Simulation summary

Task: estimate the r²SCAN+U result for FeH2P2O7 (space group C2/c, No. 15).
Answer: conduction-band effective mass at 3° from the c axis 35 m_e

Task: estimate the r²SCAN+rVV10 result for ZrGe2F8 (space group C2/m, No. 12).
Answer: electron effective mass along a direction 7° from [10−1] 1.2 m_e, electron effective mass along a direction 26° from [101] 4.5 m_e and effective mass of electrons along the crystallographic b axis 31 m_e

Q: What does r²SCAN+rVV10 give for CuH3IO6·H2O (space group P212121, No. 19)?
A: The electron effective mass along the a axis is 4.2 m_e and the electron effective mass along c is 15 m_e.

Task: estimate the r²SCAN+rVV10 result for C14H11FN2O3 (space group Cc, No. 9).
Answer: electron effective mass along c 1.0 m_e

Q: What does DFT-r2SCAN give for cesium lanthanum copper oxide (CsLaCuO3) (space group C2/m, No. 12)?
A: The effective mass of electrons along the crystallographic b axis is 0.65 m_e and the m_e* at 2° from the (100) plane normal is 20 m_e.

Q: What does DFT-r2SCAN give for aluminum oxide (Al2O3) (space group P-31c, No. 163)?
A: The effective mass of electrons in the (001) plane is 0.40 m_e and the electron effective mass along c is 0.44 m_e.

Q: What does DFT-r2SCAN give for lanthanum gallium nitride (La2GaN3) (space group C2/c, No. 15)?
A: The effective mass of electrons along the crystallographic b axis is 0.94 m_e, the m_e* at 19° from the (100) plane normal is 1.1 m_e and the conduction-band effective mass at 19° from the c axis is 1.6 m_e.

Task: estimate the r²SCAN+rVV10 result for rubidium phosphide (Rb2P3) (space group Fddd, No. 70).
Answer: electron effective mass along the a axis 0.46 m_e, effective mass of electrons along the crystallographic b axis 1.9 m_e and electron effective mass along c 3.0 m_e

Task: estimate the r²SCAN+U result for barium iron titanium oxide (Ba3Fe2TiO9) (space group P63mc, No. 186).
Answer: effective mass of electrons in the (001) plane 1.4 m_e

Task: estimate the DFT-r2SCAN result for potassium indium titanium oxide (KInTi2O6) (space group C2/c, No. 15).
Answer: effective mass of electrons along the crystallographic b axis 2.7 m_e, conduction-band effective mass at 4° from the c axis 3.0 m_e and m_e* at 4° from the (100) plane normal 20 m_e

Q: What does r²SCAN+rVV10 give for PdN2O2 (space group R-3m, No. 166)?
A: The effective mass of electrons in the (001) plane is 2.1 m_e and the electron effective mass along c is 11 m_e.

Q: What does DFT-r2SCAN give for ordered Ga0.5Al1.5O3 (space group P-1, No. 2)?
A: The electron effective mass at 15° from the a axis is 0.36 m_e, the electron effective mass at 18° from the normal to the ac plane is 0.39 m_e and the conduction-band effective mass at 31° from the c axis is 0.40 m_e.